DFT results

crystal & space group & case & method & remark & result \\
\hline
cesium scandium carbide CsSc15C10 & Im-3m & - & a learned potential, on a structure that the potential relaxed and DFT didn't & - & mean atomic volume of the structure optimised with a machine-learned potential and not with DFT 16.43 A^3/atom; energy of formation ΔEf from a machine-learned interatomic potential at the geometry optimized with that potential rather than DFT -0.463 eV atom⁻¹; MLP-predicted formation energy with respect to competing phases for a structure relaxed by the MLP only, without DFT 135 meV atom⁻¹ \\
Sc-V-Ru compound ScVRu2 & P4/mmm & (221) facet & r2SCAN & - & electron work function 3.61 eV \\
hafnium tungsten carbide Hf2WC3 & C2/m & - & r2SCAN & - & magnetic moment per atom 0.00 μ_B/atom \\
CsAlO(TeO3) & Pna2_1 & - & r2SCAN & - & shear modulus μ 13 GPa; Young's modulus 30 GPa \\
AlPaBr4Cl3F & P1 & - & r2SCAN & - & formation enthalpy -1.96 eV atom⁻¹ \\
CaLu2Rh2GeSi2 & Cmcm & He_i & r2SCAN & - & binding energy of a single interstitial He atom -1.11 eV; lattice volume expansion due to a single helium interstitial 3.1 Å3; net cell magnetic moment change ΔM for one added He atom 0.00 Bohr magnetons \\
magnesium zirconium nitride Mg3Zr4N7 & I4/mmm & - & r2SCAN & - & shear modulus μ 161 GPa; Young's modulus 389 GPa \\
Ba-Mg-In compound BaMgIn & P4/nmm & - & r2SCAN & - & average formation energy E_f for a vacancy set 1.21 eV \\
barium titanium oxide Ba3TiO5 & P4/mmm & - & r2SCAN & - & shear modulus μ 54 GPa; Young's modulus 138 GPa \\
CaTeF6 & R3m & - & r2SCAN0 & - & magnetic moment per atom 0.00 μ_B/atom \\
Sc6SbSe4 & Cmcm & - & r2SCAN & the magnetic order is undecided & largest local moment 0.09 Bohr magnetons; μ_0M_s 0.03 T; magnitude of the spin polarization at the Fermi level 6 %; energy gain of the FM state over the most stable alternative spin configuration 1 meV per magnetic atom \\
SrYMgTaO6 & P2_1 & - & r2SCAN & - & bulk modulus K 154 GPa \\